Computed values

compound & system & method & remark & result \\
\hline
O-vacancy defect near the interface of an amorphous HfO$_{2}$ film on amorphous Al$_{2}$O$_{3}$ & z = 4.1 Å into a-HfO$_{2}$ (z = 0 at interface 2), bonding neighbors: 3 Hf & HSE06 & one site in one model; the glass itself may hold the carrier; this method missed its lab check & +1/0 trap level above the valence band edge of amorphous HfO$_{2}$ 4.82 eV; E$_{C}$ − E$_{t}$ (+1/0, a-HfO$_{2}$) 0.73 eV; +1/0 trap level above the valence band edge of amorphous Al$_{2}$O$_{3}$ 4.56 eV; E$_{C}$ − E$_{t}$ (+1/0, a-Al$_{2}$O$_{3}$) 0.88 eV \\
interstitial H near the interface of amorphous HfO2 on amorphous SiO2 & 4.0 Å into the amorphous HfO2 from interface 2, bonded to 1 O at charge +1, bonded to 3 Hf at charge -1 & TASK & one site in one model; its depth differs with its charge; the same calculation in HSE06 missed its lab check & +1/-1 trap level above the valence band edge of amorphous HfO$_{2}$ 3.42 eV \\